Simulation summary

* wurtzite AlN alloyed with Li and P at 16.7% and 16.7% of the cation sites, respectively, relaxed lattice parameters and positions (zero stress), one Al32Li8P8N48 SQS, no configurational averaging: HSE06 hybrid DFT (remark: the same calculation in r2SCAN+rVV10 missed its lab check) optical permittivity perpendicular to c 4.31, optical permittivity along c 4.48
* wurtzite-structure Al0.75Sc0.25N with 8.33% of its cation sites occupied by Y, (0001) thin film under -2% biaxial strain, one quasirandom Al32Sc12Y4N48 supercell: DFT-LDA (remark: the same calculation in r2SCAN+rVV10 missed its lab check) optical permittivity perpendicular to c 5.44, optical permittivity along c 5.63
* wurtzite-structure AlN with 8.33% of its cation sites occupied by Sc, (0001) thin film under +2% biaxial strain, one quasirandom Al44Sc4N48 supercell: r²SCAN+rVV10 (remark: this method missed its lab check) optical permittivity perpendicular to c 4.44, optical permittivity along c 4.63
* wurtzite GaN alloyed with Be and Zr at 16.7% and 16.7% of the cation sites, respectively, relaxed lattice parameters and positions (zero stress), one Ga32Be8Zr8N48 SQS, no configurational averaging: DFT-LDA (remark: the same calculation in r2SCAN+rVV10 missed its lab check) optical permittivity perpendicular to c 6.37, optical permittivity along c 6.53
* wurtzite-structure AlN with 37.5% of its cation sites occupied by Sc, relaxed lattice parameters and positions (zero stress), one Al30Sc18N48 SQS, no configurational averaging: DFT-LDA (remark: the same calculation in r2SCAN+rVV10 missed its lab check) optical permittivity perpendicular to c 5.46, optical permittivity along c 5.78
* wurtzite AlN:Zn (6.25% of cation sites) with compensating N vacancies (2.08% of N sites), relaxed lattice parameters and positions (zero stress), one Al45Zn3N47 SQS, no configurational averaging: DFT (PBEsol) (remark: the same calculation in r2SCAN+rVV10 missed its lab check) optical permittivity perpendicular to c 4.72, optical permittivity along c 5.03
* wurtzite GaN alloyed with Mg and Zr at 25% and 25% of the cation sites, respectively, relaxed lattice parameters and positions (zero stress), one Ga24Mg12Zr12N48 SQS, no configurational averaging: r²SCAN+rVV10 (remark: this method missed its lab check) optical permittivity perpendicular to c 5.82, optical permittivity along c 6.00
* wurtzite AlN with Sc on 50% of the cation sites, with the dopants filling whole columns along c, stress-free, Al24Sc24N48 cell: r²SCAN+rVV10 (remark: this method missed its lab check) optical permittivity perpendicular to c 5.36, optical permittivity along c 5.63
* wurtzite Al0.75Sc0.25N with O on 6.25% of the anion sites and compensating vacancies on 2.08% of the cation sites, (0001) film at +2% biaxial strain, one quasi-random Al35Sc12N45O3 cell: DFT-LDA (remark: the same calculation in r2SCAN+rVV10 missed its lab check) optical permittivity perpendicular to c 5.04, optical permittivity along c 5.26
* wurtzite-structure Al0.83Sc0.17N with 8.33% of its cation sites occupied by La, relaxed lattice parameters and positions (zero stress), one Al36Sc8La4N48 SQS, no configurational averaging: DFT (PBEsol) (remark: the same calculation in r2SCAN+rVV10 missed its lab check) optical permittivity perpendicular to c 5.57, optical permittivity along c 5.76
* wurtzite-structure AlN with 4.17% of its cation sites occupied by In, relaxed lattice parameters and positions (zero stress), one Al46In2N48 SQS, no configurational averaging: HSE06 hybrid DFT (remark: the same calculation in r2SCAN+rVV10 missed its lab check) optical permittivity perpendicular to c 4.21, optical permittivity along c 4.39
* wurtzite AlN alloyed with Ca and Si at 16.7% and 16.7% of the cation sites, respectively, (0001) thin film under +1% biaxial strain, one quasirandom Al32Ca8Si8N48 supercell: r2SCAN meta-GGA (remark: the same calculation in r2SCAN+rVV10 missed its lab check) optical permittivity perpendicular to c 4.50, optical permittivity along c 4.58